Computed values

Rh<sub>2</sub>Ag<sub>3</sub>LiO<sub>6</sub> (C2/m), ε_[001] = +4.5%, uniaxial; GGA-PBE; average volume per atom 12.8 Å3/atom
PdCo (Pmmn); GGA-PBEsol; d<sub>max</sub> from Co to its first coordination shell 2.915 angstrom
GaInPAs (Pmm2), biaxially strained by +1.5% in the (001) plane; MACE-MPA-0+D3(BJ) (machine-learned potential); frequency of the lowest Γ-point optical mode (negative values denote imaginary frequencies) 70.99 cm-1
ZrNbSi<sub>2</sub>O<sub>8</sub> (I-4); PW91 (remark: doubtful: it includes the strain energy of another functional's geometry); E<sub>form</sub> -2.76 eV atom⁻¹
Sn<sub>4</sub>Fe<sub>4</sub>Y<sub>3</sub> (Immm); GGA-PBE; unit-cell parameter a 4.590 angstrom; b lattice parameter 6.936 angstrom; unit cell dimension c 14.38 angstrom
GaScN<sub>2</sub> (P4/mmm); PET-MAD-S 1.6 (machine-learned potential); E<sub>form</sub> -1.14 eV atom⁻¹
Bi<sub>2</sub>Au<sub>2</sub>PNCl<sub>2</sub> (R3m), P = 1.5 GPa; rVV10; average volume per atom 24.0 Å3/atom
InCuPb<sub>2</sub> (P4/mmm); vdW-DF-C09; E<sub>form</sub> 0.28 eV atom⁻¹